Simulation summary

1. amorphous oxide with a metal composition of In:Ga:Zn = 2:3:1, Zn atom (neighbours O at 1.96, 2.06, 2.12 and 2.22 Å; H at 1.73 Å; nearest metal In at 2.87 Å; 1.73 Å from the defect) at an O vacancy with one H 2.3 Å away (charge 0; as H on metal; the missing O was bonded to 2 In and 1 Ga; the metals nearest to the vacant site are Ga at 1.6 Å, In at 1.9 Å, In at 3.3 Å, In at 3.4 Å and Ga at 3.6 Å): HSE06 on r2SCAN geometries (remark: a learned potential made the glass; this form is never the stable one in HSE06) net s spin on the atom (in its PAW sphere) 0.002 electrons, net p spin on the atom (in its PAW sphere) 0.002 electrons, net d spin on the atom (in its PAW sphere) 0.002 electrons
2. amorphous oxide with a metal composition of In:Ga:Zn = 1:3:6, O atom (neighbours Ga at 1.82 Å (which has 3 O), Ga at 1.87 Å (4 O), Zn at 2.04 Å (4 O); 1.71 Å from the defect) at an O vacancy holding one H (charge 0; as H on metal; the missing O was bonded to 2 Ga and 1 Zn; nearest metals Ga at 1.7 Å, Zn at 2.0 Å, Ga at 2.3 Å, Zn at 3.2 Å and Ga at 3.3 Å): HSE06 on r2SCAN geometries (remark: a learned potential made the glass; this form is never the stable one in HSE06) net s spin on the atom (in its PAW sphere) 0.004 electrons, net p spin on the atom (in its PAW sphere) 0.058 electrons
3. indium gallium oxide (amorphous, 1 In per 1 Ga), In atom (neighbours O at 2.04, 2.05, 2.10 and 2.28 Å; nearest metal Ga at 3.07 Å; 2.33 Å from the defect) at an O vacancy with one H 3.4 Å away (charge 0; as H on metal; the missing O was bonded to 3 In and 1 Ga; the metals nearest to the vacant site are In at 1.6 Å, Ga at 2.2 Å, In at 2.3 Å, In at 3.3 Å and Ga at 3.6 Å): HSE06 on r2SCAN geometries (remark: a learned potential made the glass; this form is never the stable one in HSE06) net s spin on the atom (in its PAW sphere) 0.029 electrons, net p spin on the atom (in its PAW sphere) 0.035 electrons, net d spin on the atom (in its PAW sphere) 0.014 electrons
4. indium gallium oxide (amorphous, 3 In per 1 Ga), In atom (neighbours O at 2.08, 2.09, 2.10, 2.14 and 2.20 Å; nearest metal In at 3.16 Å; 4.67 Å from the defect) at an O vacancy (charge +1; the missing O was bonded to 2 In and 1 Ga; nearest metals Ga at 1.7 Å, In at 2.3 Å, In at 2.4 Å, In at 3.1 Å and Ga at 3.5 Å): DFT (r2SCAN) (remark: a learned potential made the glass; this form is never the stable one in HSE06) net s spin on the atom (in its PAW sphere) 0.002 electrons, net p spin on the atom (in its PAW sphere) 0.001 electrons, net d spin on the atom (in its PAW sphere) 0.001 electrons